Simulation summary

amorphous HfO2 with 6.7 OH per nm², Cl atom (bonded to Si; accepting an H bond from O; one of 2 alike) of intact adsorbed Si2Cl6, coverage 0.84 per nm²
functional: HSE06 ΔSCF on r2SCAN+rVV10 geometries
remark: not checked against measurements; one small patch, and a learned potential made the glass; at best metastable, as a reacted form is lower
ΔBE(Cl 2p3/2) vs. Cl bonded to Si in Si2Cl6(g): -3.79 eV